Calculated properties

cubic Laves phase LaAl2 (space group Fd-3m) was studied in DFT-r2SCAN, where its electrical resistivity at 300 K equals 50 micro-ohm cm.
Within DFT-r2SCAN, monoclinic InPb3Bi (space group P21/m, No. 11) is found to have an electrical resistivity at 300 K of 80 micro-ohm cm.
Within DFT-r2SCAN, cubic BaNbO3 is found to have an electrical resistivity at 300 K of 10 micro-ohm cm.
Within DFT-r2SCAN, TiVN (space group P4/nmm) is found to have an electrical resistivity at 300 K of 16 micro-ohm cm.
Within DFT-r2SCAN, ZrNbN (space group P4/nmm) is found to have an electrical resistivity at 300 K of 24 micro-ohm cm.